Q: What does r2SCAN give for a (001) slab of MgV₂Ru₃ intermetallic [No. 123]?
A: The specific surface energy is 1.8 J/m².

Task: estimate the r2SCAN result for a (112̄2) slab of LuFe₄B (lutetium iron boride) [No. 191].
Answer: specific surface energy 2.3 J/m²

Task: estimate the r2SCAN result for a (110) slab of Be₃₂Se₃₁S [No. 215].
Answer: specific surface energy 0.6 J/m²

Task: estimate the r2SCAN result for the (110) surface of In2Ti2O7 [C2/m].
Answer: specific surface energy 1.1 J/m²

Task: estimate the r2SCAN+rVV10 result for the (130) surface of RuC4O4 [Ibam].
Answer: specific surface energy 0.1 J/m²

Task: estimate the r2SCAN result for a (010) slab of Ga₁₅Mo₈SbO₄₈ [No. 42].
Answer: specific surface energy 0.8 J/m²

Q: What does r2SCAN give for a (100) slab of PbMg₇Hg₄Zn₄S₁₆ [No. 82]?
A: The specific surface energy is 0.5 J/m².

Task: estimate the r2SCAN result for the (21-30) surface of C14 HfAl2 [P63/mmc].
Answer: specific surface energy 1.8 J/m²

Q: What does r2SCAN give for a (112) slab of ordered BaZr₀.₇₅Ti₀.₂₅O₃ [No. 107]?
A: The specific surface energy is 1.3 J/m².

Q: What does LDA give for the (112) surface of LiRu3Al4 [Pmmm]?
A: The specific surface energy is 2.2 J/m².

Q: What does r2SCAN give for a (101̄) slab of Cu₂CdSnSeS₃ [No. 8] (remark: may be polar)?
A: The specific surface energy is 0.5 J/m².

Task: estimate the PBEsol result for the (10-12) surface of Ti3C2As [P63/mmc].
Answer: specific surface energy 2.1 J/m²